Simulation summary

When InGa₇As₈ (space group F-43m, cubic) is calculated with DD-r2SCANH with spin-orbit coupling, the computed bandgap is 0.94 eV. We ran r2SCAN+rVV10 on Ag₂CdSiSe₃S (space group Pc, monoclinic) and found that its computed bandgap is 1.34 eV. We ran r2SCAN on Co₄Ir₅ (space group Immm, orthorhombic) and found that its ρ is 17.15 g cm⁻³, its decomposition energy ΔEd (compound minus competing phases) is 71 meV per atom, its atomisation energy per atom is 5.99 eV/atom and its DOS at the Fermi level is 1.04 per eV per atom. When the (20-1) surface of Ta3Al2Si4 (space group C2) is calculated with r2SCAN, the surface energy γ is 2.18 J m-2. We ran r2SCAN on a (121)-oriented surface of YRuO₃ (space group Pnma, orthorhombic) and found that its E_vac − E_VBM is 4.48 eV. When Ti₈CN₂ (space group C2/m, monoclinic) is calculated with r2SCAN, the bulk elastic modulus is 169 GPa. When the (110) surface of AgCuZnGeSe4 (space group I-4) is calculated with r2SCAN+rVV10, the surface energy γ is 0.69 J m-2. When CeHf7O16 (space group Fm-3m) is calculated with r2SCAN0, the computed bandgap is 4.77 eV. When Cu₂CdGeTe₂Se₂ (space group C2, monoclinic) is calculated with r2SCAN, the magnetic moment is 0.00 μ_B/atom. We ran r2SCAN on PdGeSb (space group Pbca, orthorhombic) and found that its bulk elastic modulus is 104 GPa. We ran r2SCAN on a (110)-oriented surface of MgHfCo₄ (space group F-43m, cubic) and found that its work function Φ is 4.11 eV. When BaY₂S₄ (space group Pnma, orthorhombic) is calculated with r2SCAN for the defects, against the other code's G0W0 band edges, the p-type Fermi-level pinning energy relative to the G₀W₀ valence band maximum is 0.44 eV and the n-type dopability limit EC − EF (EC from one-shot GW) is -0.91 eV. We ran HSE06 on AgNO₃ (space group R-3c, rhombohedral) and found that its HSE06 Fermi surface complexity factor for electrons is 2, its effective mass m* of electrons along the axis of smallest mass from the HSE06 hybrid functional is 1.29 mₑ, its me* (HSE06, heaviest direction) is 8.85 mₑ, its minimum same-k energy spacing from the lowest conduction band to the next near the conduction band minimum in HSE06 is 0.00 eV, its assured Nv*K* for electrons (HSE06) is 1.9 and its assured electron DOS mass mde calculated with the HSE06 hybrid functional is 2.54 mₑ. When Sb₁₄Te₁₃Se₈ (space group R-3, rhombohedral) is calculated with r2SCAN+rVV10, the lowest formation energy of an AB + BA antisite defect pair is 0.98 eV. We ran r2SCAN+U on clinopyroxene LiGe₂VO₆ and found that its magnetic moment is 0.00 μ_B/atom. We ran r2SCAN on ScNiBiO (space group P4/nmm, tetragonal) and found that its V/N is 17.2 A^3/atom. We ran r2SCAN on a S interstitial defect in Ti₅Al₂C₃ MAX phase and found that its binding energy of a single interstitial S atom is 0.11 eV, its change in cell volume induced by one extra sulfur atom is 13.0 Å3 and its net cell magnetic moment change ΔM for one added S atom is 0.00 μB. We ran r2SCAN on Ti₃N₂ (space group R-3c, rhombohedral) and found that its ρ is 5.12 g cm⁻³, its decomposition energy ΔEd (compound minus competing phases) is 56 meV per atom, its atomisation energy per atom is 6.34 eV/atom and its DOS at the Fermi level is 0.39 per eV per atom. When KMnF₄ (space group P2₁/c, monoclinic) is calculated with r2SCAN, the enthalpy of formation is -3.01 eV/atom. When Sc5Te3 (space group P63/mcm) is calculated with r2SCAN, the maximum on-site magnetic moment is 0.20 μB, the Js is 0.00 T, the magnitude of the spin polarisation of the Fermi-level density of states is 0.00 % and the magnetic energy difference ΔE = E_other − EFM (lowest-energy other order) is -7 meV per magnetic atom. We ran RPBE on a (101)-oriented surface of tetragonal Pt₂Si and found that its work function Φ is 4.81 eV. In the lab, Pt2Si (I4/mmm) shows a work function of 5.6 eV. We ran rev-vdW-DF2 on AlS (space group R3m) and found that its computed bandgap is 1.44 eV. We ran r2SCAN on Y₂InGaGe (space group Pmc2₁, orthorhombic) and found that its mean formation energy of a set of vacancies is 1.54 eV. When CrTi₃Se₈ (space group R-3m, rhombohedral) is calculated with r2SCAN+rVV10, the maximum on-site magnetic moment is 2.71 μB, the Js is 0.00 T, the magnitude of the spin polarisation of the Fermi-level density of states is 0.00 % and the magnetic energy difference ΔE = E_other − EFM (lowest-energy other order) is -12 meV per magnetic atom. We ran r2SCANh on Zn₈SnGe₇Te₈O₄₈ (space group P312, trigonal) and found that its computed bandgap is 3.71 eV. When Sr₃In₄O₉ (space group R32, rhombohedral) is calculated with r2SCAN, the elastic shear modulus is 43 GPa and the modulus of elasticity in tension is 115 GPa. When a neutral O vacancy in Y₃Fe₂Ga₃O₁₂ garnet (O-rich) is calculated with r2SCAN, the energy of formation is 4.74 eV. We ran r2SCAN+rVV10 on Ca3Pd2Ga9 (space group Immm) and found that its computed bandgap is 0.00 eV. We ran r2SCAN on a (0001)-oriented surface of CaZn₂N₂ (space group P-3m1, trigonal) and found that its surface energy γ is 0.93 J m-2. When a (310)-oriented surface of Zr₂N (space group P4₂/mnm, tetragonal) is calculated with PBEsol, the surface energy γ is 2.31 J m-2. When Cu₂InAlSe₄ (space group I-4, tetragonal) is calculated with HSE06, the computed minimum vertical gap between the valence and conduction bands is 1.51 eV and the computed E_gap with SO coupling is 1.43 eV. When a (10-14)-oriented surface of LuZnGaO₄ (space group R3m, rhombohedral) is calculated with r2SCAN (remark: may be polar), the surface energy γ is 1.39 J m-2.